[PBE] ordered Ti0.5Zr0.5C(110) slab [P4/mmm, No. 123], d_slab = 15.9 Å: γ_surf = 1.45 J/m2
[TPSS] LiBiO3 [R-3c], (11-20) surface, 10.9 Å film (remark: doubtful: it includes the strain energy of another functional's geometry): γ_surf = 1.05 J/m2
[MACE-MPA-0 (machine-learned potential)] Na2O(111) slab [Fm-3m, No. 225], d_slab = 12.8 Å: γ_surf = 0.30 J/m2
[PBE] TiRhCoAl [P4mm], (110) surface, 8.5 Å film: γ_surf = 1.67 J/m2
[PET-OMat-S (machine-learned potential)] KNaTe [Pnma], (001) surface, 9.4 Å film: γ_surf = 0.25 J/m2
[PBE] Zr4CAs4(100) slab [I4/mmm, No. 139], d_slab = 9.3 Å (remark: doubtful: it includes the strain energy of another functional's geometry): γ_surf = 0.52 J/m2
[PW91] GeSiO4 [Cmmm], (100) surface, 15.3 Å film (remark: doubtful: it includes the strain energy of another functional's geometry): γ_surf = 1.05 J/m2
[PBEsol] NaTl-type LiZn [Fd-3m], (111) surface, 3.5 Å film: γ_surf = 0.63 J/m2